First-principles data

B2 PtAl (Pm$\bar{3}$m)
functional: BEEF-vdW
density of states N(E) averaged over approximately E$_{F}$ ± 0.2 eV: 0.329 states/eV per atom
average Fermi velocity: 10.33 10⁵ m/s

tetragonal TiPtHg (P4/nmm), +3.6% shear strain between [100] and [001]
functional: HSE06
density of states N(E) averaged over approximately E$_{F}$ ± 0.2 eV: 0.487 states/eV per atom
elastic strain energy: 2.612 meV per atom
τ: 1.248 GPa

Nb3Ni2 (I4/mmm)
functional: HSE06
density of states N(E) averaged over approximately E$_{F}$ ± 0.2 eV: 0.605 states/eV per atom

β1-Cu$_{3}$Al (Fm$\bar{3}$m)
functional: SCAN
density of states N(E) averaged over approximately E$_{F}$ ± 0.2 eV: 0.252 states/eV per atom
average Fermi velocity: 12.30 10⁵ m/s

orthorhombic MnCo (Pmma)
functional: r²SCAN
density of states N(E) averaged over approximately E$_{F}$ ± 0.2 eV: 0.827 states/eV per atom
average Fermi velocity: 3.137 10⁵ m/s

trigonal IrAg$_{2}$CuAl$_{4}$ (P3m1), +1.6% uniaxial strain along [11-20]
functional: r2SCAN+rVV10+SOC
density of states N(E) averaged over approximately E$_{F}$ ± 0.2 eV: 0.228 states/eV per atom

tetragonal Mo$_{2}$CuRh (P4/mmm)
functional: PBEsol
density of states N(E) averaged over approximately E$_{F}$ ± 0.2 eV: 1.002 states/eV per atom
average Fermi velocity: 3.574 10⁵ m/s
isotropic shear modulus μ (Hill approximation): 95.03 GPa
Young's modulus (Voigt–Reuss–Hill average): 254.1 GPa
elastic constant C$_{11}$: 323.2 GPa
elastic constant C$_{12}$: 251.9 GPa

monoclinic ordered LaSn$_{0.25}$Ge$_{0.75}$ (Cm), -3% biaxial strain in the (010) plane, other dimensions held
functional: TASK
density of states N(E) averaged over approximately E$_{F}$ ± 0.2 eV: 0.716 states/eV per atom

hexagonal HfZrAl (P6$_{3}$/mmc)
functional: HSE06
density of states N(E) averaged over approximately E$_{F}$ ± 0.2 eV: 0.716 states/eV per atom
isotropic shear modulus μ (Hill approximation): 63.41 GPa
Young's modulus (Voigt–Reuss–Hill average): 160.3 GPa
elastic constant C$_{11}$: 200.0 GPa
elastic constant C$_{12}$: 100.6 GPa
elastic constant C$_{13}$: 54.63 GPa

Ni2CuGa3 (P-3m1)
functional: HSE06
density of states N(E) averaged over approximately E$_{F}$ ± 0.2 eV: 0.212 states/eV per atom
isotropic shear modulus μ (Hill approximation): 45.27 GPa
Young's modulus (Voigt–Reuss–Hill average): 123.4 GPa
elastic constant C$_{11}$: 233.8 GPa
elastic constant C$_{12}$: 120.9 GPa
elastic constant C$_{13}$: 97.40 GPa

Ti3AlC (Pm-3m), +2.25% uniaxial strain along [110]
functional: PBEsol
density of states N(E) averaged over approximately E$_{F}$ ± 0.2 eV: 0.611 states/eV per atom
elastic strain energy: 5.230 meV per atom
uniaxial stress (+ tensile, − compressive): 5.197 GPa

tetragonal V$_{2}$NbNi (P4/mmm)
functional: LDA
density of states N(E) averaged over approximately E$_{F}$ ± 0.2 eV: 1.561 states/eV per atom
average Fermi velocity: 2.243 10⁵ m/s